First-principles data

Q: What does WC give for Ru3RhAu4 [C222]?
A: The average volume per atom is 15 Å3/atom.

Task: estimate the HSE06 result for Nb2WAl [Fm-3m].
Answer: electronic density of states near the Fermi level (within about 0.2 eV) 0.934 states/eV per atom and Fermi-surface average of v_F 3.413 10⁵ m/s

Task: estimate the r²SCAN result for VPbO2 [R-3m] (uniaxial ε_[11-20] = +2%, ε_⊥ = 0).
Answer: calculated band gap 0.0 eV

Task: estimate the LDA result for CsTbS2 [P6_3/mmc].
Answer: net magnetization 1.5 μB per atom